{"formula": "melt-quenched amorphous InGaZnO4 (quench rate 270 K/ps)", "case": "In atom (bonded to 5 O; 3.67 Å from the defect) at interstitial H (charge -1; as H on metal; nearest metals Zn at 1.7 Å, In at 1.8 Å, Zn at 2.9 Å, Ga at 3.2 Å and In at 3.4 Å)", "xc": "HSE06 on r2SCAN geometries", "remark": "such values missed their lab check, which had only other elements; a learned potential made the glass; usually not the lowest form at this charge; includes a lasting rearrangement of the glass", "quadrupole coupling constant C_Q of ¹¹⁵In [MHz]": 293}